crystal & space group & system & theory & remark & result & lab value \\
\hline
MgY$_{2}$C$_{2}$ & P$\bar{6}$m2, no. 187 & - & PBE & doubtful & density of states within about 0.2 eV of the Fermi level 0.123 states/eV per atom & - \\
NiAl & P4/nmm, no. 129 & - & PBEsol & - & density 5.782 g/cm³; mean distance to the nearest neighbour 2.404 Å; lattice constant a 3.079 Å; lattice constant c 5.191 Å; mean distance from the Al site to its 12 nearest neighbours 2.662 Å & NiAl (Pm-3m): density = 5.9 g/cm³ (298 K) \\
In$_{2}$GaAlO$_{6}$ & P$\bar{6}$m2, no. 187 & -0.75% biaxial strain in the (0001) plane & PBE & - & strain normal to the (0001) plane 0.670 % & - \\
ZnGeN2 & P3m1 & - & PBE & doubtful: it includes the strain energy of another functional's geometry & energy relative to the Pna21 structure 194.0 meV/atom & - \\